Simulation summary

With optB88-vdW//rev-vdW-DF2, we obtain for the reaction Ru(dmpd)2* → Ru(CH3C(CH2)CHC(CH2)CH2)(dmpd)* + H* on Ru(10-15) precovered with 1.2 dmpd per nm² (1.69 nm² cell, dmpd: 2,4-dimethylpentadienyl) (remark: the same calculation in rev-vdW-DF2 missed its lab check on clean surfaces' barriers) a TS energy vs. gas-phase reactant of -2.76 eV.